Calculated properties

formula; space group; theory; calculated electronic band gap [eV]
PbVCO; P3m1, trigonal; PBEsol; 0.00